DFT results

| formula | symmetry | theory | result |
|---|---|---|---|
| Hf$_2$FeRh | No. 225 | r²SCAN | interband ε$_2$ at 3 eV 11; interband ε$_2$ at 5 eV 11 |
| Ti2GaSi | P21/m | r²SCAN | interband ε$_2$ at 0.5 eV 30; interband ε$_2$ at 0.75 eV 33; interband ε$_2$ at 1 eV 28; interband ε$_2$ at 1.25 eV 26; interband ε$_2$ at 1.5 eV 21; interband ε$_2$ at 2 eV 21 |
| BaPdIn$_6$ | No. 123 | r²SCAN | interband ε$_2$ at 3 eV 14; interband ε$_2$ at 5 eV 4.2 |
| Ca3NiAl3Si2 | P-62m | r²SCAN | interband ε$_2$ at 0.5 eV 7.3; interband ε$_2$ at 0.75 eV 8.1; interband ε$_2$ at 1 eV 23; interband ε$_2$ at 1.25 eV 36; interband ε$_2$ at 1.5 eV 21; interband ε$_2$ at 2 eV 27 |